Calculated properties

crystal & symmetry & functional & result \\
\hline
Re3Co & P63/mmc & DFT (r2SCAN) & volumetric mass density 18.93 g cm⁻³; signed distance to the hull of all other phases (positive above) -9 meV atom⁻¹; cohesive energy (E_coh) 6.85 eV per atom; density of states at the Fermi energy 0.68 per eV per atom \\
SrHfZn3 & R-3m & r2SCAN+rVV10 & K0 49 GPa \\